Computed values

compound & space group & method & Wulff-averaged surface energy from slabs optimized solely with a machine-learned force field [J/m2] & fraction of the equilibrium crystal shape covered by its dominant {hkl} family, from slabs relaxed only with a machine-learning potential [%] & flatness of the Wulff polyhedron from surface slabs optimised solely by an ML potential & equilibrium morphology elongation from slabs optimized solely with a machine-learned force field & Wulff shape sphericity from slabs relaxed only with a machine-learned potential \\
\hline
Zn2SnGeN4 & Pmn21, orthorhombic & PET-OMat, on slabs that it relaxed and DFT didn't & 1.31 & 34 & 1.58 & 1.09 & 0.88 \\